Calculations on the added W atom (originally bonded to 4 W) carrying 1 CO on W(110) (one adatom) (periodic surface cell, 1.77 nm² in area) with r²SCAN+rVV10 (remark: a state may be metastable) yield a Bader charge of the W atom of 0.35 e, a total Bader charge of the ligands of -1.23 e, an outward displacement of the W atom of 0.03 Å, a length of the W atom's shortest bond to the surface of 2.44 Å and a number of the W atom's remaining bonds to the surface of 4.
Calculations on a W_In center in AlInP2 (space group P-4m2) with r²SCAN (remark: this charge state isn't settled) yield a Bader charge of the W atom (defect charge 0) of 1.04 e and a Bader charge of the W atom (defect charge -1) of 0.89 e.
Calculations on a W_Ti center in rhombohedral barium titanium oxide with r²SCAN yield a Bader charge of the W atom (defect charge +2) of 3.10 e.
Calculations on a W_Sc center in bixbyite scandium(III) oxide (substitutional site 8a, coordination number 6 with O ligands, mean bond length at the site 2.12 Å) with r²SCAN yield a Bader charge of the W atom (defect charge -2) of 1.30 e.